Relaxed structures from a DFT study of Ti substituting for Ni at the Σ5 (310)[001] symmetric tilt grain boundary in fluorite NiSi2

They can include metastable forms and reference structures, such as a clean host or a free molecule. Learned potentials proposed many of the starting structures, and made any amorphous part.

A periodic cell (Ni55Si112Ti), relaxed in r2SCAN with the first 26 atoms held:
168
Lattice="5.3861 8.5162 0 -5.3861 8.5162 0 0 0 24.5604" pbc="T T T"
Ni -2.555 5.174 0.981
Ni 2.831 5.174 0.981
Si -3.897 9 1.099
Si 1.489 9.001 1.099
Si -1.43 9.138 1.162
Si 3.956 9.138 1.162
Ni 0.074 2.162 1.95
Ni 0.074 10.678 1.95
Ni -0.148 6.167 22.592
Ni -0.148 14.683 22.592
Si -3.992 10.443 22.722
Si 1.394 10.443 22.722
Si -1.388 10.543 22.737
Si 3.998 10.544 22.737
Si -1.474 4.523 23.595
Si -1.474 13.039 23.595
Si 1.407 4.787 23.678
Ni -2.56 8.873 23.684
Ni 2.826 8.874 23.684
Si 1.407 13.303 23.678
Ni -4.142 7.049 24.383
Si -1.248 7.027 24.362
Ni 1.244 7.049 24.383
Si 4.138 7.027 24.362
Si 0.133 2.947 24.469
Si 0.133 11.463 24.469
Si -3.957 6.645 2.031
Si 1.433 6.649 2.028
Si -1.309 6.671 2.139
Si 4.082 6.664 2.143
Si -1.298 3.994 2.632
Si 1.464 4.004 2.632
Si -1.295 12.511 2.627
Si 1.461 12.518 2.637
Ni -2.621 8.319 3.022
Ni 2.775 8.32 3.018
Ni 0.077 5.728 3.645
Si -3.982 10.024 3.691
Si -1.258 10.03 3.71
Si 1.405 10.02 3.69
Si 4.129 10.033 3.712
Ni 0.078 14.237 3.658
Ni -2.618 11.738 4.496
Ni 2.758 11.732 4.505
Si -3.999 7.43 4.586
Si -1.254 7.438 4.62
Si 1.395 7.428 4.577
Si 4.137 7.444 4.623
Si -1.288 4.89 5.31
Si 1.422 4.885 5.311
Si -1.279 13.4 5.333
Si 1.418 13.395 5.333
Ni 0.078 0.641 5.437
Ni 0.08 9.144 5.425
Si -1.306 2.327 6.212
Si 1.449 2.335 6.202
Si -1.284 10.847 6.195
Si 1.432 10.846 6.213
Ni -2.641 6.57 6.26
Ni 2.753 6.574 6.253
Ni 0.062 4.032 6.987
Ni 0.065 12.534 7.028
Si -3.967 8.289 7.103
Si -1.282 8.282 7.099
Si 1.405 8.276 7.099
Si 4.095 8.294 7.111
Si -1.273 5.703 7.896
Si 1.38 5.714 7.889
Ni -2.583 9.974 7.914
Ni 2.746 9.965 7.943
Si -1.279 14.216 7.897
Si 1.393 14.218 7.913
Si -1.276 3.169 8.694
Si 1.417 3.156 8.671
Si 1.405 11.686 8.747
Ni 0.028 7.411 8.756
Si -1.249 11.667 8.767
Ni 0.042 15.932 8.752
Ni 2.732 4.833 9.533
Ni -2.601 4.847 9.558
Si -3.946 9.108 9.605
Si 1.354 9.122 9.63
Si 4.055 9.127 9.769
Si -1.292 9.174 9.785
Ni 0.115 2.333 10.287
Si 1.349 6.508 10.439
Si -3.919 6.592 10.41
Si 3.946 6.608 10.373
Si -1.354 6.629 10.458
Ni 0.124 10.903 10.478
Si 1.412 3.957 11.296
Si -1.54 12.37 11.296
Si 1.582 12.587 11.311
Si -1.362 3.744 11.38
Ni 2.552 8.139 11.377
Ni -2.719 8.246 11.402
Si 1.553 10.089 12.049
Si -4.23 9.971 12.094
Ni 4.073 9.985 12.075
Si -0.056 14.326 12.068
Si -0.094 5.57 12.208
Ni -2.84 11.82 13.208
Ti -0.016 12.088 13.197
Ni 2.716 11.876 13.298
Si -3.894 7.894 13.434
Si 1.426 7.908 13.438
Si -1.427 7.993 13.404
Si 3.899 7.993 13.357
Si -1.432 10.235 14.214
Ni -0.031 14.862 14.198
Ni -0.031 6.319 14.26
Si 4.024 10.339 14.316
Si 1.374 10.303 14.423
Si -4.044 10.356 14.425
Si 1.306 4.485 14.919
Si -1.378 4.489 14.961
Si -1.531 13.054 14.97
Si 1.434 13.069 14.987
Ni -2.776 8.704 15.325
Ni 2.656 8.695 15.309
Ni -0.054 11.266 15.916
Ni -0.041 2.762 15.959
Si -4.127 7.002 16
Si -1.381 7.015 15.975
Si 1.273 7.011 16.01
Si 4.016 6.993 15.962
Ni -2.741 5.307 16.793
Ni 2.635 5.3 16.792
Si -4.116 9.58 16.926
Si -1.381 9.61 16.853
Si 1.268 9.583 16.901
Si 4.008 9.599 16.88
Si -1.406 3.626 17.609
Si 1.304 3.626 17.619
Si -1.401 12.132 17.595
Si 1.289 12.137 17.598
Ni -0.075 7.889 17.721
Ni -0.081 16.389 17.717
Si -1.433 6.199 18.505
Si 1.294 6.194 18.496
Ni 2.642 10.466 18.545
Si -1.441 14.702 18.503
Si 1.295 14.702 18.498
Ni -2.733 10.463 18.551
Ni -0.063 4.491 19.274
Ni -0.064 12.997 19.273
Si -4.107 8.758 19.392
Si -1.403 8.759 19.4
Si 1.278 8.762 19.397
Si 3.978 8.756 19.395
Si -1.39 2.822 20.198
Si 1.283 2.827 20.194
Ni -2.791 7.076 20.208
Ni 2.595 7.077 20.209
Si -1.386 11.335 20.203
Si 1.279 11.339 20.196
Si -1.431 5.356 20.97
Si 1.256 5.353 21.001
Si -1.43 13.87 20.966
Si 1.254 13.868 20.997
Ni -0.032 1.124 21.051
Ni -0.03 9.636 21.061
Ni -2.767 12.217 21.837
Ni 2.618 12.217 21.837
Si -1.413 7.943 21.881
Si 3.974 7.945 21.881
Si -4.071 7.904 22.085
Si 1.315 7.903 22.087

A periodic cell (Ni55Si112Ti), relaxed in r2SCAN with the first 26 atoms held:
168
Lattice="5.3861 8.5162 0 -5.3861 8.5162 0 0 0 24.5604" pbc="T T T"
Ni -2.555 5.174 0.981
Ni 2.831 5.174 0.981
Si -3.897 9 1.099
Si 1.489 9.001 1.099
Si -1.43 9.138 1.162
Si 3.956 9.138 1.162
Ni 0.074 2.162 1.95
Ni 0.074 10.678 1.95
Ni -0.148 6.167 22.592
Ni -0.148 14.683 22.592
Si -3.992 10.443 22.722
Si 1.394 10.443 22.722
Si -1.388 10.543 22.737
Si 3.998 10.544 22.737
Si -1.474 4.523 23.595
Si -1.474 13.039 23.595
Si 1.407 4.787 23.678
Ni -2.56 8.873 23.684
Ni 2.826 8.874 23.684
Si 1.407 13.303 23.678
Ni -4.142 7.049 24.383
Si -1.248 7.027 24.362
Ni 1.244 7.049 24.383
Si 4.138 7.027 24.362
Si 0.133 2.947 24.469
Si 0.133 11.463 24.469
Si -3.953 6.643 2.031
Si 1.434 6.643 2.031
Si -1.293 6.658 2.142
Si 4.094 6.655 2.142
Si -1.293 3.987 2.634
Si 1.473 3.993 2.641
Si -1.294 12.501 2.636
Si 1.474 12.507 2.637
Ni -2.607 8.309 3.022
Ni 2.784 8.309 3.02
Ni 0.09 5.708 3.657
Si -3.975 10.01 3.696
Si -1.244 10.017 3.72
Si 1.413 10.01 3.688
Si 4.146 10.012 3.721
Ni 0.091 14.219 3.655
Ni -2.61 11.718 4.513
Ni 2.778 11.715 4.503
Si -3.977 7.405 4.586
Si -1.24 7.423 4.622
Si 1.413 7.407 4.582
Si 4.149 7.42 4.621
Si -1.267 4.864 5.328
Si 1.431 4.862 5.335
Si -1.258 13.377 5.336
Si 1.433 13.375 5.335
Ni 0.098 0.605 5.444
Ni 0.101 9.131 5.429
Si -1.281 2.302 6.215
Si 1.461 2.308 6.218
Si -1.27 10.83 6.227
Si 1.461 10.825 6.214
Ni -2.618 6.544 6.264
Ni 2.777 6.55 6.26
Ni 0.073 3.993 7.018
Ni 0.091 12.511 7.024
Si -3.94 8.259 7.111
Si -1.273 8.268 7.086
Si 1.431 8.253 7.095
Si 4.131 8.252 7.121
Si -1.273 5.662 7.922
Si 1.404 5.677 7.898
Ni 2.792 9.946 7.942
Ni -2.578 9.952 7.926
Si -1.257 14.178 7.919
Si 1.423 14.184 7.921
Si -1.247 3.144 8.749
Si 1.456 3.145 8.721
Ni 0.036 7.377 8.722
Si 1.418 11.656 8.734
Si -1.239 11.661 8.821
Ni 0.085 15.883 8.768
Ni 2.747 4.856 9.54
Ni -2.613 4.817 9.599
Si 1.416 9.033 9.586
Si -3.905 9.05 9.621
Si -1.274 9.09 9.746
Si 4.108 9.078 9.741
Ni 0.156 2.266 10.324
Si 1.375 6.524 10.381
Si 4.092 6.512 10.406
Ni 0.156 10.773 10.419
Si -3.986 6.514 10.5
Si -1.298 6.563 10.464
Si 1.792 3.568 11.306
Ni 2.682 8.084 11.333
Si 1.518 12.489 11.318
Si -1.359 3.712 11.384
Ni -2.684 8.15 11.41
Si 1.748 10.11 11.919
Si -1.373 11.619 12.002
Si 0.061 5.399 12.137
Ni 4.073 9.96 12.096
Si -4.386 9.803 12.186
Si -0.117 13.874 12.203
Ti 2.678 5.567 12.478
Ni -0.33 9.604 12.686
Ni 2.627 11.88 13.291
Si -3.935 7.784 13.399
Si -1.462 7.814 13.426
Si 1.296 7.953 13.388
Si 3.837 8.014 13.379
Ni 0.032 6.198 14.214
Ni -0.141 14.838 14.195
Si 1.185 10.42 14.335
Si 3.964 10.391 14.32
Si -1.51 10.512 14.328
Si -3.897 10.56 14.342
Si -1.427 4.472 14.922
Si 1.292 13.032 14.897
Si 1.394 4.501 14.984
Si -1.501 13.07 14.954
Ni -2.76 8.691 15.253
Ni 2.549 8.771 15.25
Ni -0.025 2.754 15.919
Si -1.359 7.004 15.926
Si -4.168 7.026 15.963
Si 1.257 7.023 15.991
Si 3.943 7.057 15.968
Ni -0.124 11.369 15.957
Ni -2.762 5.331 16.733
Ni 2.619 5.333 16.842
Si -1.41 9.616 16.846
Si 3.974 9.613 16.831
Si -4.119 9.574 16.862
Si 1.22 9.637 16.87
Si -1.411 3.647 17.564
Si 1.281 3.631 17.623
Si 1.274 12.182 17.597
Ni -0.094 7.906 17.693
Si -1.431 12.172 17.658
Ni -0.108 16.416 17.693
Si -1.459 6.209 18.479
Si 1.269 6.22 18.508
Ni -2.757 10.467 18.544
Ni 2.63 10.492 18.513
Si -1.445 14.727 18.518
Si 1.283 14.725 18.471
Ni -0.091 4.503 19.268
Ni -0.058 13.026 19.297
Si -4.127 8.772 19.369
Si -1.418 8.768 19.386
Si 1.272 8.777 19.369
Si 3.96 8.778 19.383
Si -1.405 2.829 20.189
Si 1.262 2.834 20.188
Ni -2.805 7.089 20.197
Ni 2.582 7.097 20.217
Si -1.391 11.343 20.193
Si 1.28 11.353 20.191
Ni -0.044 1.128 21.047
Si -1.445 5.367 20.965
Si 1.246 5.36 20.991
Ni -0.032 9.644 21.045
Si -1.44 13.887 20.973
Si 1.259 13.878 21.003
Ni -2.773 12.22 21.828
Ni 2.617 12.218 21.841
Si -1.415 7.948 21.872
Si 3.97 7.95 21.88
Si -4.078 7.91 22.079
Si 1.31 7.912 22.088

A periodic cell (Ni55Si112Ti), relaxed in r2SCAN with the first 26 atoms held:
168
Lattice="5.3861 8.5162 0 -5.3861 8.5162 0 0 0 24.5604" pbc="T T T"
Ni -2.555 5.174 0.981
Ni 2.831 5.174 0.981
Si -3.897 9 1.099
Si 1.489 9.001 1.099
Si -1.43 9.138 1.162
Si 3.956 9.138 1.162
Ni 0.074 2.162 1.95
Ni 0.074 10.678 1.95
Ni -0.148 6.167 22.592
Ni -0.148 14.683 22.592
Si -3.992 10.443 22.722
Si 1.394 10.443 22.722
Si -1.388 10.543 22.737
Si 3.998 10.544 22.737
Si -1.474 4.523 23.595
Si -1.474 13.039 23.595
Si 1.407 4.787 23.678
Ni -2.56 8.873 23.684
Ni 2.826 8.874 23.684
Si 1.407 13.303 23.678
Ni -4.142 7.049 24.383
Si -1.248 7.027 24.362
Ni 1.244 7.049 24.383
Si 4.138 7.027 24.362
Si 0.133 2.947 24.469
Si 0.133 11.463 24.469
Si -3.951 6.647 2.03
Si 1.439 6.648 2.032
Si -1.292 6.658 2.139
Si 4.093 6.661 2.141
Si -1.288 3.992 2.63
Si 1.472 3.997 2.64
Si -1.291 12.509 2.634
Si 1.474 12.513 2.638
Ni -2.601 8.309 3.018
Ni 2.785 8.312 3.028
Ni 0.091 5.714 3.653
Si -3.966 10.015 3.682
Si -1.243 10.02 3.714
Si 1.421 10.021 3.686
Si 4.147 10.023 3.716
Ni 0.091 14.232 3.656
Ni -2.608 11.723 4.504
Ni 2.786 11.732 4.507
Si -3.969 7.415 4.582
Si -1.234 7.433 4.62
Si 1.413 7.409 4.588
Si 4.15 7.43 4.632
Si -1.255 4.88 5.336
Si 1.437 4.872 5.328
Si -1.264 13.388 5.328
Si 1.44 13.393 5.328
Ni 0.116 0.627 5.424
Ni 0.106 9.141 5.422
Si -1.253 2.325 6.205
Si 1.471 2.326 6.22
Si -1.266 10.838 6.206
Si 1.465 10.836 6.205
Ni 2.768 6.545 6.275
Ni -2.609 6.565 6.271
Ni 0.099 4.024 7.025
Ni 0.089 12.529 7.01
Si -3.935 8.287 7.097
Si -1.257 8.285 7.096
Si 1.432 8.271 7.092
Si 4.14 8.268 7.086
Si -1.261 5.678 7.926
Ni -2.562 9.977 7.941
Ni 2.823 9.956 7.909
Si -1.258 14.191 7.932
Si 1.429 14.187 7.907
Si 1.433 5.689 7.961
Si -1.226 3.146 8.734
Si 1.462 3.167 8.723
Ni 0.041 7.401 8.749
Si 1.45 11.658 8.696
Ni 0.083 15.901 8.728
Si -1.198 11.666 8.77
Ni -2.609 4.798 9.583
Si -3.937 9.055 9.587
Si 1.485 9.063 9.578
Ni 2.82 4.825 9.651
Si -1.302 9.121 9.803
Si 4.035 9.118 9.825
Ni 0.168 2.277 10.34
Si -3.992 6.48 10.427
Si -1.345 6.573 10.421
Si 4.068 6.715 10.405
Si 1.487 6.75 10.412
Ni 0.232 10.786 10.379
Si 1.465 3.846 11.307
Si 1.496 12.45 11.349
Si -1.377 3.717 11.406
Ni -2.791 8.077 11.401
Si -1.344 12.163 11.421
Si 1.642 9.925 12
Si -3.942 9.986 12.046
Ni -1.432 9.999 12.038
Ni 3.996 9.959 12.041
Si -0.057 5.565 12.131
Si -0.008 14.073 12.171
Ti 2.724 5.762 12.348
Si 3.849 8.019 13.332
Ni -2.812 11.801 13.342
Ni 2.601 11.866 13.302
Si -3.973 7.846 13.424
Si 1.446 7.93 13.391
Si -1.461 7.982 13.36
Ni 0.006 6.311 14.198
Ni -0.136 14.832 14.217
Si -1.37 10.302 14.292
Si 3.978 10.361 14.297
Si -4.138 10.284 14.397
Si 1.227 10.397 14.38
Si -1.431 4.496 14.917
Si 1.277 13.017 14.928
Si 1.307 4.475 14.953
Si -1.486 12.999 14.959
Ni -2.768 8.651 15.28
Ni 2.587 8.768 15.288
Ni -0.068 2.769 15.948
Si -1.378 6.973 15.946
Si -4.161 6.976 15.983
Si 1.258 7.031 15.985
Si 3.947 7.041 15.962
Ni -0.108 11.324 15.968
Ni -2.768 5.293 16.769
Ni 2.603 5.312 16.792
Si -4.123 9.573 16.894
Si -1.42 9.604 16.852
Si 1.238 9.615 16.903
Si 3.968 9.611 16.87
Si -1.432 3.624 17.601
Si 1.278 3.627 17.614
Si 1.276 12.149 17.615
Si -1.444 12.158 17.626
Ni -0.099 7.893 17.696
Ni -0.102 16.404 17.699
Si -1.459 6.195 18.484
Si 1.271 6.203 18.488
Ni -2.763 10.462 18.548
Si -1.459 14.712 18.492
Si 1.28 14.711 18.482
Ni 2.623 10.468 18.558
Ni -0.085 4.494 19.272
Ni -0.078 13.016 19.282
Si -4.128 8.758 19.382
Si -1.419 8.762 19.388
Si 1.259 8.761 19.381
Si 3.965 8.762 19.393
Si -1.402 2.822 20.2
Si 1.264 2.83 20.193
Ni -2.804 7.082 20.201
Ni 2.581 7.08 20.205
Si -1.4 11.337 20.194
Si 1.267 11.351 20.2
Si -1.442 5.363 20.967
Si 1.246 5.353 20.991
Si -1.441 13.88 20.97
Si 1.25 13.872 20.996
Ni -0.041 1.123 21.054
Ni -0.041 9.639 21.053
Ni -2.774 12.218 21.834
Ni 2.614 12.221 21.841
Si -1.42 7.943 21.875
Si 3.966 7.942 21.877
Si -4.076 7.908 22.084
Si 1.309 7.909 22.084

A periodic cell (Ni55Si112Ti), relaxed in r2SCAN with the first 26 atoms held:
168
Lattice="5.3861 8.5162 0 -5.3861 8.5162 0 0 0 24.5604" pbc="T T T"
Ni -2.555 5.174 0.981
Ni 2.831 5.174 0.981
Si -3.897 9 1.099
Si 1.489 9.001 1.099
Si -1.43 9.138 1.162
Si 3.956 9.138 1.162
Ni 0.074 2.162 1.95
Ni 0.074 10.678 1.95
Ni -0.148 6.167 22.592
Ni -0.148 14.683 22.592
Si -3.992 10.443 22.722
Si 1.394 10.443 22.722
Si -1.388 10.543 22.737
Si 3.998 10.544 22.737
Si -1.474 4.523 23.595
Si -1.474 13.039 23.595
Si 1.407 4.787 23.678
Ni -2.56 8.873 23.684
Ni 2.826 8.874 23.684
Si 1.407 13.303 23.678
Ni -4.142 7.049 24.383
Si -1.248 7.027 24.362
Ni 1.244 7.049 24.383
Si 4.138 7.027 24.362
Si 0.133 2.947 24.469
Si 0.133 11.463 24.469
Si -3.955 6.642 2.032
Si 1.436 6.645 2.027
Si -1.297 6.661 2.137
Si 4.096 6.656 2.141
Si -1.293 3.986 2.623
Si 1.469 3.99 2.629
Si -1.293 12.504 2.63
Si 1.47 12.511 2.636
Ni -2.606 8.305 3.02
Ni 2.782 8.303 3.018
Ni 0.085 5.7 3.628
Si -3.974 10.005 3.68
Si -1.245 10.004 3.723
Si 1.414 9.996 3.695
Si 4.142 10.01 3.709
Ni 0.086 14.232 3.671
Ni -2.618 11.713 4.494
Ni 2.779 11.712 4.487
Si -3.97 7.412 4.59
Si -1.241 7.418 4.627
Si 1.403 7.398 4.574
Si 4.133 7.429 4.631
Si -1.265 4.864 5.308
Si 1.428 4.865 5.306
Si -1.282 13.373 5.326
Si 1.442 13.366 5.325
Ni 0.1 0.62 5.426
Ni 0.1 9.097 5.447
Si -1.271 2.322 6.193
Si -3.923 10.825 6.208
Si -1.28 10.8 6.188
Si 1.468 10.802 6.191
Ni -2.606 6.537 6.26
Ni 2.739 6.547 6.267
Ni 0.086 4.03 7
Ni 0.08 12.493 6.986
Si -3.96 8.238 7.091
Si 4.12 8.249 7.086
Si -1.192 8.182 7.213
Si 1.365 8.199 7.2
Si -1.22 5.732 7.949
Ni -2.575 9.907 7.911
Ni 2.821 9.941 7.898
Si -1.254 14.164 7.872
Si 1.393 14.171 7.871
Si 1.39 5.702 7.953
Si -1.25 3.144 8.702
Si 1.454 3.127 8.671
Si -1.193 11.595 8.721
Si 1.417 11.597 8.689
Ni 0.043 15.875 8.733
Ni 2.859 4.732 9.536
Ni -2.678 4.758 9.529
Si 1.474 8.984 9.525
Si -4.021 9.063 9.583
Si 4.103 9.121 9.755
Si -1.471 9.168 9.786
Ni 0.155 2.339 10.312
Si 1.525 6.412 10.331
Si -1.518 6.517 10.31
Si -4.061 6.444 10.438
Si 4.084 6.506 10.411
Ni 0.193 10.717 10.387
Si -1.435 3.766 11.331
Si 1.534 3.956 11.285
Si 1.444 12.475 11.31
Ni -2.929 8.104 11.415
Ni 2.747 8.085 11.352
Si -1.375 12.227 11.38
Ti -0.003 7.999 11.476
Ni -1.557 10.068 12.048
Si 1.649 10.085 12.041
Si -0.049 5.506 12.111
Si -4.056 10.052 12.06
Ni 4.036 10.071 12.063
Si -0.102 14.044 12.229
Ni -2.823 11.902 13.3
Ni 2.594 11.926 13.291
Si -1.608 8.077 13.433
Si 3.968 8.082 13.387
Si -4.04 7.947 13.466
Si 1.553 7.907 13.471
Ni -0.059 6.395 14.15
Si -1.424 10.418 14.301
Si 3.981 10.415 14.31
Ni -0.073 14.864 14.259
Si -4.11 10.387 14.412
Si 1.292 10.399 14.388
Si -1.439 4.565 14.899
Si 1.285 4.564 14.893
Si -1.469 13.054 14.934
Si 1.311 13.061 14.932
Ni -2.776 8.748 15.311
Ni 2.624 8.761 15.301
Ni -0.076 2.836 15.936
Si -1.395 7.033 15.94
Ni -0.076 11.337 15.929
Si -4.129 7.027 16.003
Si 1.25 7.035 15.961
Si 3.973 7.038 15.981
Ni -2.752 5.331 16.777
Ni 2.6 5.333 16.776
Si -4.138 9.634 16.912
Si -1.395 9.641 16.868
Si 1.248 9.623 16.898
Si 3.99 9.65 16.872
Si -1.425 3.659 17.612
Si 1.279 3.658 17.613
Si -1.435 12.18 17.593
Si 1.289 12.174 17.597
Ni -0.089 7.902 17.689
Ni -0.09 16.438 17.708
Si -1.445 6.212 18.493
Si 1.276 6.214 18.489
Si 3.93 6.219 18.485
Ni -2.75 10.49 18.547
Ni 2.626 10.488 18.546
Si 1.287 14.737 18.483
Ni -0.076 4.508 19.285
Ni -0.076 13.033 19.26
Si -4.114 8.78 19.39
Si -1.415 8.776 19.385
Si 1.268 8.773 19.378
Si 3.966 8.78 19.396
Si -1.399 2.835 20.198
Si 1.272 2.844 20.196
Ni -2.797 7.093 20.203
Ni 2.586 7.091 20.204
Si -1.392 11.356 20.195
Si 1.265 11.362 20.19
Si -1.441 5.37 20.97
Si 1.252 5.362 20.997
Ni -0.038 9.647 21.048
Si -1.439 13.886 20.964
Si 1.251 13.88 20.991
Ni -0.038 1.135 21.053
Ni -2.769 12.223 21.838
Ni 2.61 12.223 21.838
Si -1.413 7.949 21.876
Si 3.971 7.949 21.877
Si -4.076 7.91 22.084
Si 1.31 7.911 22.084

A periodic cell (Ni55Si112Ti), relaxed in r2SCAN with the first 26 atoms held:
168
Lattice="5.3861 8.5162 0 -5.3861 8.5162 0 0 0 24.5604" pbc="T T T"
Ni -2.555 5.174 0.981
Ni 2.831 5.174 0.981
Si -3.897 9 1.099
Si 1.489 9.001 1.099
Si -1.43 9.138 1.162
Si 3.956 9.138 1.162
Ni 0.074 2.162 1.95
Ni 0.074 10.678 1.95
Ni -0.148 6.167 22.592
Ni -0.148 14.683 22.592
Si -3.992 10.443 22.722
Si 1.394 10.443 22.722
Si -1.388 10.543 22.737
Si 3.998 10.544 22.737
Si -1.474 4.523 23.595
Si -1.474 13.039 23.595
Si 1.407 4.787 23.678
Ni -2.56 8.873 23.684
Ni 2.826 8.874 23.684
Si 1.407 13.303 23.678
Ni -4.142 7.049 24.383
Si -1.248 7.027 24.362
Ni 1.244 7.049 24.383
Si 4.138 7.027 24.362
Si 0.133 2.947 24.469
Si 0.133 11.463 24.469
Si -3.944 6.654 2.033
Si 1.444 6.655 2.034
Si -1.296 6.665 2.143
Si 4.093 6.665 2.143
Si -1.279 4.002 2.633
Si 1.473 4.005 2.643
Si -1.282 12.517 2.634
Si 1.478 12.522 2.646
Ni -2.599 8.324 3.024
Ni 2.792 8.323 3.026
Ni 0.096 5.733 3.655
Si -3.962 10.032 3.693
Si -1.238 10.033 3.722
Si 1.433 10.037 3.691
Si 4.153 10.032 3.729
Ni 0.096 14.249 3.657
Ni -2.6 11.74 4.506
Ni 2.801 11.745 4.515
Si -3.97 7.435 4.593
Si 1.419 7.43 4.592
Si -1.224 7.456 4.628
Si 4.164 7.457 4.635
Si -1.246 4.903 5.343
Si 1.455 4.9 5.328
Si -1.259 13.413 5.331
Si 1.456 13.416 5.328
Ni 0.122 9.162 5.434
Ni 0.119 0.647 5.452
Si -1.24 2.358 6.229
Si 1.482 2.351 6.231
Si -1.25 10.863 6.211
Si 1.48 10.862 6.222
Ni -2.604 6.589 6.268
Ni 2.783 6.584 6.272
Ni 0.125 4.069 7.031
Ni 0.104 12.563 6.998
Si -3.93 8.3 7.131
Si -1.244 8.299 7.109
Si 1.457 8.305 7.117
Si 4.138 8.294 7.126
Si -1.242 5.73 7.928
Ni -2.546 9.991 7.941
Ni 2.832 9.991 7.939
Si -1.229 14.239 7.926
Si 1.426 14.243 7.925
Si 1.458 5.735 7.957
Si -1.202 3.191 8.748
Si 1.505 3.21 8.726
Si -1.197 11.711 8.747
Si 1.467 11.706 8.706
Ni 0.073 7.452 8.776
Ni 0.067 15.945 8.789
Ni -2.593 4.853 9.569
Ni 2.874 4.874 9.626
Si -3.939 9.113 9.607
Si 1.444 9.14 9.617
Si -1.275 9.19 9.824
Si 4.12 9.174 9.811
Ni 0.221 2.389 10.356
Si -1.356 6.624 10.429
Ni 0.2 10.938 10.387
Si -4.026 6.506 10.505
Si 1.43 6.543 10.451
Si 4.127 6.598 10.559
Si 1.544 4.067 11.343
Si -1.41 3.809 11.378
Ni -2.782 8.143 11.407
Ni 2.615 8.161 11.406
Si 1.45 12.67 11.38
Si -1.271 12.435 11.491
Ni -1.414 10.134 12.045
Si 1.524 10.139 12.024
Ni 3.948 10.137 12.005
Si -3.818 10.162 12.007
Si -0.081 5.603 12.172
Si -0.041 14.298 12.582
Si -4.33 8.146 13.339
Si -1.414 8.149 13.327
Si 4.001 8.094 13.304
Ni 2.561 11.915 13.287
Ni -2.773 11.952 13.324
Si 1.371 7.968 13.388
Ti -2.951 6.147 13.924
Ni -0.075 6.382 14.219
Si -1.483 10.359 14.328
Si 3.962 10.401 14.285
Si 1.311 10.325 14.402
Si -4.122 10.423 14.382
Si 1.28 4.548 14.925
Si -1.394 4.443 14.958
Si 1.113 12.868 14.989
Si -1.426 13.021 14.95
Ni -2.871 8.686 15.243
Ni 2.676 8.66 15.241
Ni -0.085 2.807 15.947
Si 4.026 6.914 15.86
Si -4.29 6.976 15.941
Si -1.421 7.036 15.981
Si 1.264 6.996 15.974
Ni -0.102 11.169 15.972
Ni -2.816 5.286 16.738
Ni 2.612 5.281 16.781
Si -1.47 9.531 16.853
Si 1.281 9.522 16.895
Si -4.163 9.579 16.889
Si 3.972 9.607 16.851
Si -1.458 3.635 17.603
Si 1.274 3.618 17.617
Si -1.444 12.113 17.61
Si 1.255 12.112 17.607
Ni -0.1 7.855 17.703
Ni -0.121 16.409 17.712
Si -1.482 6.166 18.471
Si 1.278 6.174 18.488
Si 3.915 6.191 18.486
Ni -2.774 10.44 18.538
Ni 2.621 10.458 18.541
Si 1.261 14.71 18.466
Ni -0.094 4.479 19.271
Ni -0.088 12.999 19.269
Si -4.136 8.743 19.385
Si -1.42 8.747 19.39
Si 1.252 8.752 19.383
Si 3.954 8.756 19.397
Si -1.409 2.809 20.2
Si 1.261 2.818 20.191
Ni -2.805 7.063 20.192
Ni 2.573 7.075 20.204
Si -1.412 11.327 20.189
Si 1.264 11.342 20.194
Si 1.237 5.347 20.991
Si -1.441 5.354 20.969
Si -1.442 13.876 20.962
Si 1.24 13.861 20.989
Ni -0.044 1.114 21.055
Ni -0.046 9.637 21.051
Ni -2.777 12.217 21.831
Ni 2.61 12.215 21.837
Si -1.424 7.937 21.872
Si 3.961 7.938 21.879
Si -4.077 7.903 22.08
Si 1.306 7.906 22.087
